formula	space group	system	theory	remark	²⁹Si A-tensor principal component of least magnitude [MHz]	²⁹Si principal hyperfine coupling constant (intermediate in magnitude) [MHz]	largest-magnitude principal component of A(²⁹Si) [MHz]
4H-CSi	-	defect pair of vanadium on the silicon site and a vacant carbon site, 4H polytype, charge +2, spin 1/2, on the hexagonal site of C and the quasi-cubic site of Si, about Cs symmetry, nucleus: Si with 4 C at 1.88 to 1.90 Å, 3.23 Å from the atom with the most spin, mean of 2 alike	HSE06	the isotropic part lacks core polarization	-10.5	-11.2	-13.5
Si	-	rhodium interstitial defect, charge +1, spin 1, about Td symmetry, nucleus: Si with 4 Si at 2.35 Å, 5.93 Å from the atom with the most spin, mean of 12 alike	HSE06	the isotropic part lacks core polarization	-0.42	-0.47	-1.55
quartz (O2Si)	#154	defect pair of aluminum on the silicon site and a lithium interstitial defect, charge +1, spin 1/2, about C1 symmetry, nucleus: Si with 4 O at 1.59 to 1.69 Å, 1.69 Å from the atom with the most spin	HSE06	HSE06, which gave the structure, may spread the hole too far; the isotropic part lacks core polarization	28.1	29.1	30.4